Formula, Space group, Case, Theory, Remark, Result
zinc-blende SiC, -, "H_i center, atoms exchanged with reservoirs of the pure elements", HSE06, not checked against measurements, energy of defect formation with the Fermi level at the gap centre 1.70 eV; favoured charge state with the Fermi energy at the middle of the band gap 1 e; defect formation energy at the valence band maximum (q = +1) 0.59 eV; defect formation energy at the valence band maximum (q = -1) 4.09 eV
polar o-ZrO2 with 6.25% of the cations replaced by B and 1.56% of the O sites left vacant as compensation, -, "stress-free, one Zr30B2O63 SQS, homogeneous ferroelectric reversal, oxygen shifting across the cation planes via the Pbcm phase", HSE06 on r²SCAN+rVV10 geometries, -, calculated bandgap (at the transition state) 5.20 eV
W(110) bearing 8.0 terrace F per nm², -, "etch step *WOF2 + *F → WOF3(g) (the W is an adatom, and takes F from the terrace), 1.13 nm² slab cell", RPBE//r²SCAN+rVV10, not checked against measurements; a higher saddle may lie on the way; the saddle may be that of another motion, "activation energy Ea 0.35 eV; barrier for the reverse step, starting from the adsorbed products 0.54 eV"
clean MgO(100), -, "surface Mg atom (bonded to 5 O, and to N of the adsorbate; 0.2 Å above the adsorbate-free surface's top heavy atom; one of 3 alike) beside intact adsorbed Hf(NMe2)4, adsorbed at an areal density of 0.71/nm²", r²SCAN ΔSCF on r²SCAN+rVV10 geometries, "its lab check passed, but had no case like this; its calibration, in a metal, may not carry over", "Mg 2p3/2 core-level binding energy (CLBE, from the surface's pre-adsorption vacuum level, aligned to one measured peak) 53.51 eV"
5-coordinate surface site on α-AlF3(01-12), -, "ligand transfer F* + SiCl2(CH3)2 → Cl* + SiFCl(CH3)2, which hands Cl to a top Al atom (originally bonded to 5 F), 1.92 nm² slab cell", r²SCAN+rVV10, this method missed its lab check on barriers, "intrinsic activation energy (relative to the adsorbed reactant) 0.32 eV; ΔETS (relative to the separated reactants) -0.70 eV; barrier for the reverse step, starting from the adsorbed products 0.50 eV"
the gas-phase dissociative ionization e⁻ + CrOCl3 → CrOCl2 + Cl⁺ + 2 e⁻, -, -, r²SCAN-D4//ωB97X-D3(BJ), not checked against measurements, thermodynamic energy threshold E_thr at 0 K 15.76 eV
dissociation of adsorbed AlBr3 into adsorbed AlBr2 and Br on Mo(111), -, -, harmonic transition-state theory on rev-vdW-DF2, this method missed its lab check on barriers, "log10 of the forward rate constant in s⁻¹ at 200 °C 10.7; log10 of the forward rate constant in s⁻¹ at 300 °C 11.0; log10 of the forward rate constant in s⁻¹ at 400 °C 11.2; log10 of the site-normalized backward rate constant in s⁻¹ at unit coverages, 300 °C 7.0; log10 of the reactive sticking probability at 300 °C 0.0"
heavily doped InP (F-43m) with 1.56% substitution of P by Te ([Te] = 3.1×10²⁰ cm⁻³), -, "regular array of uncharged dopant atoms, r2SCAN+rVV10-optimized cell of the undoped host, spin-orbit effects omitted", LAK on r²SCAN geometries, not checked against measurements; the sampled k-points may miss some valleys, Fermi energy above the conduction band edge for jellium doping of the pure host to the same electron density 0.728 eV
OH-terminated amorphous SiO2 (4.1 OH nm⁻²), -, "reaction [C7H17NO2Si]H* + HfCl4 → [C7H17NO2Si]HfCl3* + HCl at a full inhibitor layer of (3-aminopropyl)triethoxysilane (bound by APTES + H* → SiC7H18NO2* + C2H6O; 1.4 per nm²), supercell area 1.45 nm², p_gas = 10 Pa", transition-state theory on r²SCAN+rVV10, "not checked against measurements; from a constrained structure, not a true saddle; one patch of a glass that a learned potential made; the products lie above the transition state; the slab has a lower form; with estimated vibrations", log10 of the prefactor of the reaction from the adsorbed state in s⁻¹ at 250 °C 13.1; decadic logarithm of the rate coefficient in s⁻¹ for reaction out of the adsorbed state at 250 °C 2.3
gas-phase dissociation AlH2Ph → AlHPh + H, -, -, r²SCAN-D4//ωB97X-D3(BJ), not checked against measurements, dissociation energy at 0 K 3.46 eV
the gas-phase ligand exchange Ir(acac)(CO)2 + Al(CH3)2Cl → IrCl(CO)2 + Al(acac)(CH3)2, -, acac: acetylacetonate, PBE0-D3(BJ)//ωB97X-D3(BJ), not checked against measurements, H(TS) − ΣH(isolated starting reactants) at 298 K for step 2 of 2 on the singlet path -77.5 kJ/mol
CuInP2S6-type monolayer of CuInP2S6 at the transition state of uniform polarization reversal, -, "the polar form is taken with its dipole pointing up, doped by two symmetric gates, carriers at 300 K, atoms held fixed", PBEsol, not checked against measurements, electronic free energy relative to its polar form with 10×10¹³ holes per cm² 44.33 meV per 10-atom cell; electronic free energy relative to its polar form with 3×10¹³ holes per cm² 158.93 meV per 10-atom cell; electronic free energy relative to its polar form with 1×10¹³ holes per cm² 197.45 meV per 10-atom cell; electronic free energy relative to its polar form with no carriers 217.54 meV per 10-atom cell; electronic free energy relative to its polar form with 1×10¹³ electrons per cm² 216.62 meV per 10-atom cell; electronic free energy relative to its polar form with 3×10¹³ electrons per cm² 212.11 meV per 10-atom cell
gas-phase reaction TiF4(py) → TiF4 + pyridine, -, py: pyridine, r²SCAN-D4//PBE0-D3(BJ), not checked against measurements, ΔH_diss(298 K) of the bond 82.3 kJ/mol
Hf2Si, "I4/mcm, tetragonal", Cl_Si center, RPBE, not checked against measurements, "formation energy relative to the most stable Cl site in the extreme Hf-rich limit, where a native defect has zero formation energy 0.00 eV; formation energy relative to the most stable Cl site in the extreme Si-rich limit, where a native defect has zero formation energy 1.16 eV; relative formation energy of Cl (most stable site = 0) at chemical potentials midway between the two limits 0.00 eV"
diamond cubic Si, -, "Cr_Si center, spin-polarized, total moment 2 μB at charge state 0 and 3 μB at charge state -1", r2SCAN, may be a broken-symmetry spin state; one charge would lose its carrier to a band, ΔQ (0/-1) 2.16 amu^½ Å; maximum atomic displacement between charge states 0 and -1 0.17 Å
α-Al2O3, R-3c, "vacancy of O next to a vacancy of O, charge +2, atom: Al with 5 O at 1.82 to 1.94 Å, 2.1 Å from the defect", PBEsol ΔSCF on r²SCAN geometries, "such values missed their lab check, which had only other elements; less sure, as charge may have moved towards the hole", ΔBE(Al 2p) vs. defect-free bulk 0.72 eV
the reaction Ru(CH2CHCHCH2)* + O* → Ru* + CH2CHCHCH2O* on Ru(0001), -, -, optB88-vdW//rev-vdW-DF2, the same calculation in rev-vdW-DF2 missed its lab check, activation energy relative to the separately adsorbed reactants 1.99 eV
β-Si3N4, -, "v_Si-Ge_Si associate, charge -1, spin 1/2, about C1 symmetry, nucleus: Si with 4 N at 1.69 to 1.75 Å, 1.69 Å from the atom with the most spin", HSE06, the isotropic part lacks core polarization, isotropic hyperfine constant a(²⁹Si) 27.4 MHz; anisotropic HF interaction constant b for ²⁹Si (defined by A∥ = a + 2b) -1.58 MHz
monoclinic HfO2, -, "C_O center, charge +3, spin 1/2, on the O site with 3 Hf at a mean 2.08 Å, about C1 symmetry, nucleus: O with 4 Hf at 2.12 to 2.28 Å, 2.52 Å from the atom with the most spin", HSE06, -, smallest-magnitude principal value of the ¹⁷O hyperfine tensor -9.65 MHz; ¹⁷O HFC principal value Aii (second largest in magnitude) -9.81 MHz; largest-magnitude principal value of the ¹⁷O hyperfine tensor -19.8 MHz; core spin-polarisation contribution to A_iso(¹⁷O) 2.18 MHz
a single Sb adatom on Co(0001), -, -, transition-state theory on r²SCAN+rVV10 with RPBE's prefactor, "this method missed its lab check on barriers; the program warned about an electronic state; only a scale, as the barrier is under 3 kT", site-to-site jump frequency per path along the easiest direction at 25 °C 9.7e+10 s⁻¹; site-to-site jump frequency per path along the easiest direction at 100 °C 1.6e+11 s⁻¹; site-to-site jump frequency per path along the easiest direction at 250 °C 2.8e+11 s⁻¹; site-to-site jump frequency per path along the easiest direction at 400 °C 3.8e+11 s⁻¹
gas-phase reaction S(OiPr)2 → SH(OiPr) + Me2CO, -, -, r²SCAN-D4//PBE0-D3(BJ), not checked against measurements, ΔH_rxn at 298 K 6.4 kJ/mol
cubic BP, -, O_i center, r2SCAN, -, "net atomic charge of O from Bader analysis, defect charge state 0 -1.64 e"
"aqueous conversion of [Sn(HO2)(OH)3(H2O)2] (octahedral, singlet, ligand bound by 1 O, protonated at O) to [Sn(HO2)(OH)3(H2O)] (trigonal bipyramidal, singlet, ligand bound by 1 O, protonated at O)", -, "balanced by liquid water; ligand, in any protonation state: peroxide", LC-ωPBE-D3(BJ)/SMD//B3LYP-D4 with no outer waters, not checked against measurements, Gibbs energy change under standard-state conditions at 25 °C 4.6 kJ/mol
clean Cu(111), -, "reaction AlMe3 → AlMe2* + Me* (AlMe3 = trimethylaluminium) at a full inhibitor layer of butanethiol (bound by BuSH → C4H9S* + ½ H2; 6.1 per nm²), supercell area 1.48 nm², p_gas = 10 Pa", transition-state theory on r²SCAN+rVV10, "not checked against measurements; a higher saddle may lie on the way; no saddle was found; the inhibitors move aside, over an unknown barrier; the product can fall back, so it assumes a further step that takes 1 s; the products lie above the transition state; with estimated vibrations", "log10(r_net / s⁻¹) per site at 150 °C, competing reactions neglected -43.8; log10(r_net / s⁻¹) per site at 250 °C, competing reactions neglected -37.9; log10(r_net / s⁻¹) per site at 350 °C, competing reactions neglected -33.8"